Within HSE06 hybrid DFT, tetragonal Li$_{2}$MgO$_{2}$ (P4$_{2}$/nmc, No. 137) is found to have a calculated smallest valence-to-conduction band separation at the same k-point of 5.83 eV.
As measured, NbNi (amorphous) has a Young's modulus of 132 GPa (298 K). Within r2SCAN meta-GGA, rhombohedral NbNi (R$\bar{3}$m, No. 166) is found to have a shear modulus G of 96 GPa and an E of 249 GPa.
monoclinic Lu$_{2}$NiSi$_{6}$ (C2/m, No. 12) was studied in r2SCAN meta-GGA, where its ρ equals 6.43 g/cm3, its energy above the lowest-energy combination of other phases equals -3 meV atom⁻¹, its cohesive energy equals 5.15 eV/atom and its Fermi-level density of states equals 0.20 per eV per atom.
Within r2SCAN+rVV10, trigonal Sc$_{2}$ZrN$_{2}$ (P$\bar{3}$m1, No. 164) is found to have a ΔE$_{f}$ of -1.75 eV/atom.
Within r2SCAN meta-GGA, the (11$\bar{2}$0) surface of trigonal Pb$_{4}$CuV$_{3}$O$_{12}$ (P$\bar{3}$, No. 147) (remark: may be polar) is found to have a surface formation energy of 0.51 J/m2.
monoclinic Sc$_{6}$Hf$_{4}$C$_{8}$Bi (P2/m, No. 10) was studied in r2SCAN meta-GGA, where its ΔE$_{f}$ equals -0.84 eV/atom.
Within r2SCAN meta-GGA, magnetoplumbite-type SrGa$_{12}$O$_{19}$ is found to have a ρ of 6.15 g/cm3, an energy above the lowest-energy combination of other phases of -3 meV atom⁻¹ and a cohesive energy of 4.98 eV/atom.
tetragonal Li$_{2}$MgAl$_{20}$ (I4/mmm, No. 139) was studied in r2SCAN meta-GGA, where its energy above the lowest-energy combination of other phases equals 25 meV atom⁻¹ and its Fermi-level density of states equals 0.34 per eV per atom.
Within r2SCAN meta-GGA, the (100) surface of tetragonal Fe$_{4}$B (P$\bar{4}$2$_{1}$c, No. 114) is found to have a surface formation energy of 2.29 J/m2.
Within HSE06 (on a learned potential's structures, which DFT didn't relax again where its forces were small, with any size correction from that potential's own relaxations, and in HSE06's lattice), La2FeGaO6 (P21/c) (remark: here with no correction for the supercell's size) is found to have an activation energy for oxygen migration by the vacancy mechanism along the most favourable path, calculated with HSE06 of 0.42 eV.
W4SiB4H (Imm2) was studied in r2SCAN meta-GGA, where its ΔE$_{f}$ equals -0.08 eV/atom.
Within r2SCAN meta-GGA, trigonal Ti$_{7}$Si$_{3}$N$_{9}$ (P3m1, No. 156) is found to have a total magnetic moment per atom of 0.00 Bohr magnetons per atom.
orthorhombic Ba$_{2}$LaAlO$_{5}$ (Fmmm, No. 69) was studied in G0W0@r2SCAN, where its calculated E$_{g}$^QP (G₀W₀) equals 5.06 eV.
Within r2SCAN+rVV10, orthorhombic Al$_{12}$O$_{17}$ (Cmcm, No. 63) is found to have a bulk modulus B of 160 GPa.
Within r2SCAN meta-GGA, the (130) surface of LaZr3N5 (Cmcm) is found to have an ionization potential (IP) of 3.48 eV.
Within r2SCAN+rVV10, Tm4Y3P3S6 (P31m) is found to have a ΔE$_{f}$ of -2.20 eV/atom.